Computed values

We ran GGA-PBEsol on orthorhombic lithium zinc orthogermanate (Pmn21) and found that its hole effective mass mh* harmonically averaged over directions is 1.327 m_0, its GH is 43.08 GPa, its Hill-averaged Young's modulus is 111.6 GPa, its VRH Poisson's ratio is 0.295 and its speed of sound (longitudinal, polycrystalline) is 5.960 km s⁻¹. When hexagonal As1 C2 Hf4 In1 (11-20) (P-6m2) (5.0 Å film) is calculated with r²SCAN, the surface energy σ is 2.2 J m⁻². When rhombohedral intermetallic Au3SnBi3 (0001) (R-3) (11.3 Å film) is calculated with r²SCAN, the work function φ is 4.4 eV. We ran GGA-PBEsol on rhombohedral barium magnesium gold silicide Ba2MgAu6Si (11-20) (R-3m) (6.7 Å film) and found that its surface energy σ is 0.7 J m⁻². When tetragonal B1 C1 In2 Ni2 Rh4 (I4/mmm) is calculated with HSE03, the transverse acoustic velocity vT in polycrystalline form is 2.455 km s⁻¹ and the Debye temperature ΘD from the average sound velocity is 351.3 K. When a neutral missing Cs atom (VCs) (8-fold site) in orthorhombic cesium silver fluoride Cs3AgF4 (Immm) (32-atom cell, from the pure elements) is calculated with HSE (remark: doubtful: it includes the strain energy of another functional's geometry), the ΔEf is 4.5 eV. When tetragonal beryllium silver tin sulfide BeAg2SnS4 (100) (I-4) (14.1 Å film) is calculated with HISS, the ionisation energy is 6.4 eV. We ran HSE on a Cu-on-Co substitution (CuCo) in monoclinic cobalt aluminum silicide CoAlSi (P21/m) (1 in 12) and found that its substitution energy is 0.9 eV. When Au substituting for V in Mg2VO4 (Fd-3m) (1 in 4) is calculated with HSE (remark: doubtful), the net μ_spin per cell is 1.333 Bohr magnetons. We ran r2SCAN+D3(BJ)-ATM on monoclinic As1 Ir1 Sb1 (100) (P21/c) (11.6 Å film) and found that its ionisation energy is 4.9 eV. We ran BLYP on a neutral Ge vacancy in CaGeO3 (R-3) (40-atom cell, from the pure elements) (remark: doubtful: it includes the strain energy of another functional's geometry) and found that its ΔEf is 9.7 eV. We ran GGA-PBEsol on tetragonal Cd1 Li1 P1 Se4 (100) (I-4) (6.2 Å film) and found that its ionisation energy is 5.9 eV. We ran LDA on monoclinic Cd2 Mg2 Se3 Te1 (C2) and found that its calculated largest energy gap near the Fermi level is 1.217 eV and its calculated energy of the lowest unoccupied state relative to the highest occupied state is 1.217 eV. When the (010) surface of CuNiSbS3 (P212121) (11.1 Å film) is calculated with HISS (remark: doubtful: it includes the strain energy of another functional's geometry), the surface energy σ is 0.7 J m⁻². We ran LDA+SOC on InGa3B4As6Sb2 (P1) and found that its calculated bandgap energy is 0.0 eV. We ran MACE-MPA-0+D3(BJ) (machine-learned potential) on a Sc-on-Ga substitution (ScGa) in rhombohedral gallium monosulfide (R-3m) (1 in 14) and found that its substitution energy is -1.0 eV. We ran PET-OMat-S (machine-learned potential) on tetragonal intermetallic PtNi2Ga (I-4m2) and found that its C44 is 80.98 GPa, its VRH Poisson's ratio is 0.360, its speed of sound (longitudinal, polycrystalline) is 4.631 km s⁻¹, its transverse acoustic velocity vT in polycrystalline form is 2.168 km s⁻¹ and its Debye temperature ΘD from the average sound velocity is 310.5 K. When a neutral missing Hg atom (VHg) in orthorhombic mercury zinc telluride HgZnTe2 (Pna21) (32-atom cell, from the pure elements) is calculated with GGA-PBEsol, the ΔEf is 1.6 eV. We ran SevenNet-0 (machine-learned potential) on a neutral He interstitial (He_{i}) in tetragonal intermetallic MgY2Rh (P4/mmm) (32-atom cell, from the pure elements) and found that its ΔEf is -1.6 eV. We ran HSE03 on trigonal Mg1 Pb2 S2 Se1 (11-20) (P3m1) (6.1 Å film) and found that its ionisation energy is 4.9 eV. We ran MACE-MPA-0 (machine-learned potential) on monoclinic barium palladium phosphide BaPd8P2 (001) (C2/m) (22.5 Å film) and found that its surface energy σ is 1.1 J m⁻². When Cu3Ag2Al4 (Imm2) is calculated with BEEF-vdW, the density of states N(E) averaged over approximately EF ± 0.4 eV is 0.305 states/eV per atom. When tetragonal intermetallic NbRu2Fe (110) (P4/mmm) (6.6 Å film) is calculated with mBEEF, the work function φ is 4.7 eV. When a neutral Ar interstitial in Cs3K2AuAs2 (R-3m) (32-atom cell, from the pure elements) is calculated with r²SCAN, the ΔEf is 1.5 eV.